Computed values

According to r2SCAN, the (102) surface of YMnSi (P4/nmm) (ending in Si over Y and Mn) has a tensile surface stress averaged over directions of 0.6 N/m.

According to r2SCAN, Ba2La3Si7 (10-10) (P-62m) (terminated by Si over Ba) has a tensile surface stress averaged over directions of 0.3 N/m.

At the r²SCAN+rVV10 level, simple cubic elemental bismuth (111) (terminated by half a plane of Bi over Bi) shows a tensile surface stress averaged over directions of 0.4 N/m.

At the r²SCAN+rVV10 level, the (001) surface of MnSn5Se6 (C2/m) (ending in half a plane of Sn over Se) shows a tensile surface stress averaged over directions of 0.3 N/m.

According to r2SCAN, beta-distrontium silicate (001) (P21/c) (terminated by Sr over O) has a tensile surface stress averaged over directions of 0.6 N/m.

According to r2SCAN, cotunnite-type strontium dihydride (100) (terminated by H over H and Sr) has a tensile surface stress averaged over directions of 0.5 N/m.

At the r2SCAN level, YbRh2 (311) (Fd-3m) (terminated by half a plane of Rh over Yb) shows a tensile surface stress averaged over directions of 2.1 N/m.

At the r²SCAN+rVV10 level, Sr3Ge2As4 (10-1) (P21/c) (terminated by Ge over GeAs) shows a tensile surface stress averaged over directions of 0.4 N/m.

According to r²SCAN+rVV10, BaAu2SiTe4 (010) (I222) (terminated by 2 Te over BaAu2Si) has a tensile surface stress averaged over directions of 0.6 N/m.

According to r2SCAN, m-Ni4B3 (110) (terminated by Ni over NiB) has a tensile surface stress averaged over directions of 3.0 N/m.

According to r2SCAN, the (0001) surface of SmZnSn (P63/mmc) (ending in half a plane of Sm over Sn) has a tensile surface stress averaged over directions of -0.4 N/m.

At the r2SCAN level, Y2CSe (0001) (R-3m) (terminated by half a plane of Se over Y) shows a tensile surface stress averaged over directions of 0.2 N/m.

At the r2SCAN level, Sc4Te3Se (201) (Cmmm) (terminated by Sc over Sc2Te3Se) shows a tensile surface stress averaged over directions of 1.6 N/m.

At the r2SCAN level, the (100) surface of Zr4NiN2 (Cmcm) (ending in Zr4NiN2 over Zr4NiN2) shows a tensile surface stress averaged over directions of 2.5 N/m.

At the r2SCAN level, Sc2Zr3C4 (101) (C2/m) (terminated by Sc2Zr3C4 over Sc2Zr3C4) shows a tensile surface stress averaged over directions of 2.2 N/m.

According to r2SCAN, the (10-10) surface of W2C (P-31m) (ending in half a plane of W2C over W2C) has a tensile surface stress averaged over directions of 1.6 N/m.

According to r2SCAN, the (0001) surface of Y4Rh9Ge5 (R-3m) (ending in half a plane of Ge over Y) has a tensile surface stress averaged over directions of 2.6 N/m.

At the r2SCAN level, TmCuAs2 (100) (P4/nmm) (terminated by TmCuAs2 over TmCuAs2) shows a tensile surface stress averaged over directions of 0.4 N/m.

According to r2SCAN, ScCu2 (110) (I4/mmm) (terminated by ScCu2 over ScCu2) has a tensile surface stress averaged over directions of 2.0 N/m.

At the r2SCAN level, barium calcium tungsten oxide (110) (I4/m) (terminated by half a plane of Ba over O) shows a tensile surface stress averaged over directions of -0.1 N/m.

At the r2SCAN level, TmCuGe (10-12) (P63/mmc) (terminated by CuGe over 2 Tm) shows a tensile surface stress averaged over directions of 1.4 N/m.

At the r2SCAN level, the (110) surface of Ce5Tl3 (I4/mcm) (ending in half a plane of Tl over 2 Ce) shows a tensile surface stress averaged over directions of 1.2 N/m.

According to r2SCAN, fcc palladium (110) (terminated by Pd over Pd) has a tensile surface stress averaged over directions of 1.3 N/m.

According to r2SCAN, the (011) facet of K(H2SO4)(HSO4) (P21/c) (terminated by 2 O over H) has a tensile surface stress averaged over directions of 0.0 N/m.

At the r²SCAN+rVV10 level, BaTeS3 (011) (Pnma) (terminated by S over Ba) shows a tensile surface stress averaged over directions of 0.0 N/m.

At the r2SCAN level, the (010) surface of β-Ga2Se3 (Cc) (ending in Se over GaSe) shows a tensile surface stress averaged over directions of -0.2 N/m.

At the r2SCAN level, Y5Al4 (010) (C2/m) (terminated by Y5Al4 over Y5Al4) shows a tensile surface stress averaged over directions of 0.6 N/m.

At the r2SCAN level, pyrite-type plumbic oxide (311) (terminated by O over Pb2O2) shows a tensile surface stress averaged over directions of 0.0 N/m.

At the r2SCAN level, NdOs4B4 (100) (P42/n) (terminated by B over B and Os) shows a tensile surface stress averaged over directions of 0.1 N/m.

At the r2SCAN level, ZrFe4P2 (001) (P42/mnm) (terminated by ZrFe4P2 over ZrFe4P2) shows a tensile surface stress averaged over directions of 0.8 N/m.

At the r2SCAN level, U2Co2Al (100) (P4/mbm) (terminated by half a plane of Al over Co) shows a tensile surface stress averaged over directions of 1.9 N/m.

At the r2SCAN level, CaAuGa6 (101) (P4/mmm) (terminated by half a plane of Ca over Ga) shows a tensile surface stress averaged over directions of 1.3 N/m.